With harmonic transition-state theory on optB88-vdW//rev-vdW-DF2, we obtain for the splitting of surface-bound Mo(NH3)I4 into surface-bound Mo(NH2)I4 and one hydrogen adatom on the (001) face of beta-Mo2N terminated by molybdenum and nitrogen (remark: the same calculation in rev-vdW-DF2 missed its lab check on barriers; close to its periodic image, so may depend on the cell's size; only an estimate, as no saddle converged; a reactant or product has no intact minimum) a log10(k_rev/s⁻¹) at 300 °C, per site at unit coverages of -2.4.
With harmonic transition-state theory on rev-vdW-DF2, we obtain for the reaction Ru(C2H5)Cp(CO)2* + H* → RuCp(CO)2* + C2H6* on Ru(10-15) (remark: this method missed its lab check on barriers; an adsorbate's ring lies on the surface, and has nearly left its metal; a much lower path may exist) a log10(k_rev/s⁻¹) at 300 °C, per site at unit coverages of -20.5.